DFT results

Within rev-vdW-DF2, a 4-atom Fe cluster on α-cristobalite SiO2(101) with 2.4 OSiMe3 and 2.4 OH per nm² (lowest form found, unreacted with the surface) (remark: the same calculation in r2SCAN+rVV10 missed its lab check; may include a change of the surface itself; an atom lies within the surface; a lower flat form between the capping groups may have been missed; rests on an intact structure that is metastable against reacting with the surface; a cluster changed between flat and heaped in this method; the flat form isn't level) is found to have an E_b = [n E_adatom/slab − E_cluster/slab − (n − 1) E_slab]/n of 1.92 eV, an adatom detachment energy (one atom, final state an isolated adatom) of 3.11 eV, an energy per atom above the bulk-metal reference of 2.55 eV, an average energy per atom needed to remove all atoms of the cluster from the surface to vacuum as free atoms of 2.49 eV and a fragmentation energy into adsorbed clusters of 2 and 2 atoms of 3.12 eV. Within DFT (PBEsol), a 3-atom Co cluster adsorbed on H-passivated Ge(100)-2×1, one H bonded to every dimer atom (best structure found, including reacted configurations) (remark: the same calculation in r2SCAN+rVV10 missed its lab check; an atom lies within the surface; includes the cost of raising sunken adatoms to the surface; it reacts with the surface, and a lower structure may well be missing) is found to have an E_b = [n E_adatom/slab − E_cluster/slab − (n − 1) E_slab]/n of 0.61 eV. Sb_3/β-Si3N4(10-10), NH2 density 4.5 nm⁻², NH density 4.5 nm⁻² (most stable structure located, not reacted with the substrate) was studied in DFT (PBEsol) (remark: the same calculation in r2SCAN+rVV10 missed its lab check), where its E_b = [n E_adatom/slab − E_cluster/slab − (n − 1) E_slab]/n equals 1.81 eV and its average energy per atom needed to remove all atoms of the cluster from the surface to vacuum as free atoms equals 2.37 eV. Within r2SCAN+rVV10, a 6-atom Mg cluster on Ru(0001), with a full layer of H in fcc hollows (lowest form found, unreacted with the surface) (remark: this method missed its lab check) is found to have an E_b = [n E_adatom/slab − E_cluster/slab − (n − 1) E_slab]/n of 0.22 eV, an adatom detachment energy (one atom, final state an isolated adatom) of 0.35 eV, an energy per atom above the bulk-metal reference of -0.04 eV, an average energy per atom needed to remove all atoms of the cluster from the surface to vacuum as free atoms of 1.86 eV, a fragmentation energy into adsorbed clusters of 4 and 2 atoms of 0.45 eV and a fragmentation energy into adsorbed clusters of 3 and 3 atoms of -0.11 eV. Within RPBE, a 6-atom Ni cluster on bare CoSi2(111), ending in a Si-Co-Si trilayer (lowest form found, unreacted with the surface) (remark: the same calculation in r2SCAN+rVV10 missed its lab check; a larger cell may hold a lower, longer shape; rests on an intact structure that is metastable against reacting with the surface; the flat form isn't level) is found to have an E_b = [n E_adatom/slab − E_cluster/slab − (n − 1) E_slab]/n of -0.67 eV, an energy per atom above the bulk-metal reference of -0.22 eV, an average energy per atom needed to remove all atoms of the cluster from the surface to vacuum as free atoms of 4.35 eV, a fragmentation energy into adsorbed clusters of 4 and 2 atoms of -0.75 eV and a fragmentation energy into adsorbed clusters of 3 and 3 atoms of -0.87 eV. Within r2SCAN+rVV10, Rh_2/RuO2(110) (clean surface) (most stable structure located, not reacted with the substrate) (remark: this method missed its lab check; the intact adatom is only metastable; the slab's magnetism may be an artefact) is found to have an E_b = [n E_adatom/slab − E_cluster/slab − (n − 1) E_slab]/n of 0.47 eV and an adatom detachment energy (one atom, final state an isolated adatom) of 0.93 eV. Within DFT (PBEsol), Bi_4 cluster on monolayer WS2 (most stable structure located, not reacted with the substrate) (remark: the same calculation in r2SCAN+rVV10 missed its lab check) is found to have an E_b = [n E_adatom/slab − E_cluster/slab − (n − 1) E_slab]/n of 2.25 eV, an adatom detachment energy (one atom, final state an isolated adatom) of 3.73 eV, an average energy per atom needed to remove all atoms of the cluster from the surface to vacuum as free atoms of 2.48 eV and a fragmentation energy into adsorbed clusters of 2 and 2 atoms of 3.41 eV. Within DFT (PBEsol), Al_4 on hydroxylated m-HfO2(-111) (2.3 terminal and 2.3 bridging OH groups per nm²) (most stable structure located, not reacted with the substrate) (remark: the same calculation in r2SCAN+rVV10 missed its lab check) is found to have an E_b = [n E_adatom/slab − E_cluster/slab − (n − 1) E_slab]/n of 0.43 eV, an energy per atom above the bulk-metal reference of 1.08 eV and an average energy per atom needed to remove all atoms of the cluster from the surface to vacuum as free atoms of 2.73 eV. Within r2SCAN+rVV10, Bi_3 cluster on monolayer MoTe2 (most stable structure located, not reacted with the substrate) (remark: this method missed its lab check) is found to have an E_b = [n E_adatom/slab − E_cluster/slab − (n − 1) E_slab]/n of 1.36 eV, an adatom detachment energy (one atom, final state an isolated adatom) of 2.12 eV and an average energy per atom needed to remove all atoms of the cluster from the surface to vacuum as free atoms of 1.73 eV. Re cluster with 2 atoms on Rh(111) (most stable structure located, not reacted with the substrate) was studied in r2SCAN+rVV10 (remark: this method missed its lab check; the slab's magnetism may be an artefact), where its E_b = [n E_adatom/slab − E_cluster/slab − (n − 1) E_slab]/n equals 0.45 eV, its adatom detachment energy (one atom, final state an isolated adatom) equals 0.91 eV, its energy per atom above the bulk-metal reference equals 2.31 eV and its average energy per atom needed to remove all atoms of the cluster from the surface to vacuum as free atoms equals 5.65 eV. Mg_2 on ML 1T-PtSe2 (most stable structure located, not reacted with the substrate) was studied in HSE06+D3(BJ)//r2SCAN+rVV10 (remark: the same calculation in r2SCAN+rVV10 missed its lab check), where its E_b = [n E_adatom/slab − E_cluster/slab − (n − 1) E_slab]/n equals 0.05 eV, its adatom detachment energy (one atom, final state an isolated adatom) equals 0.11 eV and its average energy per atom needed to remove all atoms of the cluster from the surface to vacuum as free atoms equals 0.96 eV. Pd4 on S-deficient monolayer MoS2 (freestanding, one S vacancy per 16 top S sites) (most stable structure located, not reacted with the substrate) was studied in r2SCAN+rVV10 (remark: this method missed its lab check; each separated part has a vacancy of its own; the flat form isn't level), where its E_b = [n E_adatom/slab − E_cluster/slab − (n − 1) E_slab]/n equals -1.20 eV, its adatom detachment energy (one atom, final state an isolated adatom) equals -1.36 eV and its fragmentation energy into adsorbed clusters of 2 and 2 atoms equals -1.11 eV. Mo_4 on ML 1T-SnS2 (most stable structure located, not reacted with the substrate) was studied in r2SCAN+rVV10 (remark: this method missed its lab check; rests on an intact structure that is metastable against reacting with the surface), where its E_b = [n E_adatom/slab − E_cluster/slab − (n − 1) E_slab]/n equals -0.42 eV. Re cluster with 5 atoms on Cu(111) (most stable structure located, not reacted with the substrate) was studied in DFT (PBEsol) (remark: the same calculation in r2SCAN+rVV10 missed its lab check), where its E_b = [n E_adatom/slab − E_cluster/slab − (n − 1) E_slab]/n equals 2.93 eV, its adatom detachment energy (one atom, final state an isolated adatom) equals 3.25 eV, its energy per atom above the bulk-metal reference equals 2.53 eV, its average energy per atom needed to remove all atoms of the cluster from the surface to vacuum as free atoms equals 6.26 eV and its fragmentation energy into adsorbed clusters of 3 and 2 atoms equals 4.12 eV. Within HSE06+D3(BJ)//r2SCAN+rVV10, a 4-atom Al cluster on bare GaN(10-10) (lowest form found, unreacted with the surface) (remark: the same calculation in r2SCAN+rVV10 missed its lab check; the intact adatom is only metastable; the program warned about an electronic state) is found to have an E_b = [n E_adatom/slab − E_cluster/slab − (n − 1) E_slab]/n of 0.63 eV. Within RPBE, Fe cluster with 5 atoms on Ti(0001) (most stable structure located, not reacted with the substrate) (remark: the same calculation in r2SCAN+rVV10 missed its lab check; a larger cell may hold a lower, longer shape; the slab's magnetism may be an artefact; its magnetic state differs between methods) is found to have an E_b = [n E_adatom/slab − E_cluster/slab − (n − 1) E_slab]/n of 0.20 eV, an adatom detachment energy (one atom, final state an isolated adatom) of 0.36 eV, an energy per atom above the bulk-metal reference of 0.22 eV and an average energy per atom needed to remove all atoms of the cluster from the surface to vacuum as free atoms of 4.05 eV. a cluster of 4 W atoms on Si(111) with each top Si atom bonded to one CH3 (most stable structure located, not reacted with the substrate) was studied in r2SCAN+rVV10 (remark: this method missed its lab check; the intact adatom is only metastable; rests on an intact structure that is metastable against reacting with the surface; the program warned about an electronic state), where its E_b = [n E_adatom/slab − E_cluster/slab − (n − 1) E_slab]/n equals 3.31 eV. Zn cluster with 2 atoms on Ag(111) (most stable structure located, not reacted with the substrate) was studied in RPBE (remark: the same calculation in r2SCAN+rVV10 missed its lab check), where its E_b = [n E_adatom/slab − E_cluster/slab − (n − 1) E_slab]/n equals 0.04 eV, its adatom detachment energy (one atom, final state an isolated adatom) equals 0.08 eV, its energy per atom above the bulk-metal reference equals 0.35 eV and its average energy per atom needed to remove all atoms of the cluster from the surface to vacuum as free atoms equals 0.39 eV. Within RPBE, Au_3/RuAl(110) (clean surface) (most stable structure located, not reacted with the substrate) (remark: the same calculation in r2SCAN+rVV10 missed its lab check) is found to have an E_b = [n E_adatom/slab − E_cluster/slab − (n − 1) E_slab]/n of 0.07 eV, an adatom detachment energy (one atom, final state an isolated adatom) of 0.13 eV, an energy per atom above the bulk-metal reference of -0.29 eV and an average energy per atom needed to remove all atoms of the cluster from the surface to vacuum as free atoms of 2.75 eV. Re_2/AlN(10-10) (clean surface) (most stable structure located, not reacted with the substrate) was studied in r2SCAN+rVV10 (remark: this method missed its lab check), where its E_b = [n E_adatom/slab − E_cluster/slab − (n − 1) E_slab]/n equals 1.67 eV, its adatom detachment energy (one atom, final state an isolated adatom) equals 3.34 eV, its energy per atom above the bulk-metal reference equals 3.56 eV and its average energy per atom needed to remove all atoms of the cluster from the surface to vacuum as free atoms equals 4.40 eV. Within r2SCAN+rVV10, a cluster of 6 Zn atoms on the clean rutile TiO2(110) surface (most stable structure located, not reacted with the substrate) (remark: this method missed its lab check; depends on the slab's thickness; the flat form isn't level) is found to have an E_b = [n E_adatom/slab − E_cluster/slab − (n − 1) E_slab]/n of 0.69 eV, an adatom detachment energy (one atom, final state an isolated adatom) of 0.94 eV, an energy per atom above the bulk-metal reference of 0.60 eV, an average energy per atom needed to remove all atoms of the cluster from the surface to vacuum as free atoms of 1.08 eV, a fragmentation energy into adsorbed clusters of 4 and 2 atoms of 0.27 eV and a fragmentation energy into adsorbed clusters of 3 and 3 atoms of -0.16 eV. Within HSE06+D3(BJ)//r2SCAN+rVV10, a 6-atom Zn cluster on bare MgO(100) (lowest form found, unreacted with the surface) (remark: the same calculation in r2SCAN+rVV10 missed its lab check; a larger cell may hold a lower, longer shape; the flat form isn't level) is found to have an E_b = [n E_adatom/slab − E_cluster/slab − (n − 1) E_slab]/n of 0.26 eV, an average energy per atom needed to remove all atoms of the cluster from the surface to vacuum as free atoms of 0.58 eV and a fragmentation energy into adsorbed clusters of 4 and 2 atoms of 0.61 eV. Re cluster with 6 atoms on Pt(111) (most stable structure located, not reacted with the substrate) was studied in r2SCAN+rVV10 (remark: this method missed its lab check; the program warned about an electronic state), where its E_b = [n E_adatom/slab − E_cluster/slab − (n − 1) E_slab]/n equals 1.24 eV, its adatom detachment energy (one atom, final state an isolated adatom) equals 1.56 eV, its energy per atom above the bulk-metal reference equals 1.51 eV, its average energy per atom needed to remove all atoms of the cluster from the surface to vacuum as free atoms equals 6.45 eV, its fragmentation energy into adsorbed clusters of 4 and 2 atoms equals 2.22 eV and its fragmentation energy into adsorbed clusters of 3 and 3 atoms equals 2.40 eV. Within rev-vdW-DF2, a 5-atom Rh nanocluster on the clean (10-10) face of wurtzite-type ZnO (most stable structure located, not reacted with the substrate) (remark: the same calculation in r2SCAN+rVV10 missed its lab check; the intact adatom is only metastable; the flat form isn't level) is found to have an E_b = [n E_adatom/slab − E_cluster/slab − (n − 1) E_slab]/n of 1.59 eV and an adatom detachment energy (one atom, final state an isolated adatom) of 2.42 eV.